Simulation summary

PW91 run on TaCoNiSi2 in I-4m2, using the HfCoNiSi2 cell parameters finished: magnetic moment per atom = 0.14 μ_B/atom
SCAN run on silver cobalt oxide in P4/mmm, under 8 GPa pressure (remark: not the ground state) finished: magnetic moment per atom = 0.75 μ_B/atom